Simulation summary

## rutile cell of 8 TiO2 formula units in which 1 Ga and 1 P occupy Ti sites, lowest-energy configuration found, relaxed to zero stress, space group Cm
HSE06 on r2SCAN+rVV10 geometries results
remark: not checked against measurements; functionals give different space groups
calculated E_gap: 3.65 eV

## layer-ordered wurtzite ZnO with Mg on 25% of cation sites, all in every second (0001) cation layer, variable-cell relaxation to zero stress, Zn36Mg12O48 supercell
HSE06 on r2SCAN+rVV10 geometries results
remark: this method missed its lab check
calculated E_gap (counting any defect levels): 3.08 eV